{"compound": "free-standing Hf0.5Zr0.5O2 slab (parent phase: non-polar orthorhombic Pbcn, orientation: (111), cation layers: 5)", "system": "indexed on a 4.9 × 5.7 × 5.2 Å cell, Hf and Zr in alternate planes, in-plane lattice relaxed, with areas as cut, bare", "method": "LDA on r²SCAN+rVV10 geometries", "remark": "not checked against measurements", "total energy of the corresponding bulk phase relative to the bulk m-phase (P21/c) [meV per cation]": 194.4}
{"compound": "clean (10-10)-oriented β-Si3N4 surface", "system": "etch step CH2F2(g) → CH2F (on 1 N) + F (on 1 Si), with the surface's N-Si parted (CH2F2 breaking its C-F bond), 1.32 nm² cell", "method": "r²SCAN+rVV10", "zero-point correction to the activation barrier (from the start of the path) [eV]": -0.03, "transition-state ZPVE relative to that of the separated reactants [eV]": 0.00, "ZPE correction to the reaction energy (separated reactants → product) [eV]": 0.06}
{"compound": "reaction Si3H8* → SiH3SiHSiH3* + H* on Ru/Si-terminated CsCl-type RuSi(110) with 6.2 CO per nm² preadsorbed", "system": "0.97 nm² cell", "method": "harmonic transition-state theory on optB88-vdW//rev-vdW-DF2", "remark": "the same calculation in rev-vdW-DF2 missed its lab check on clean surfaces' barriers; it may split as it lands; the barrier may be too high, as the path starts above the reactants' lowest state", "200 °C forward rate constant, log10(k/s⁻¹)": 4.3, "300 °C forward rate constant, log10(k/s⁻¹)": 5.8, "400 °C forward rate constant, log10(k/s⁻¹)": 6.9}
{"compound": "Ru(10-10) with 1.1×10¹⁴ cm⁻² Cl adsorbed on the terrace", "system": "etch step *RuCl + *Cl → RuCl2(g) (the Ru is an adatom, and takes Cl from the terrace), 0.92 nm² cell", "method": "r²SCAN+rVV10", "remark": "r2SCAN+rVV10's magnetism here may be an artefact; the open-shell product is less sure", "zero-point energy correction to the reaction energy, products separated [eV]": -0.04}